Simulation summary

Task: estimate the hybrid DFT (HSE06) result for Sc2O in P63mc.
Answer: formation energy from the elements -1.97 eV/atom

Q: What does r2SCAN+rVV10 give for tetragonal KNaLiAsS₄ in I-4?
A: The formation energy from the elements is -1.05 eV/atom.